First-principles data

With PBEsol, we obtain for the CsCl-type ScAl 1/2[1 -1 1](2 3 1) antiphase boundary (remark: not checked against measurements) an excess energy per unit area of the APB of 0.423 J/m^2.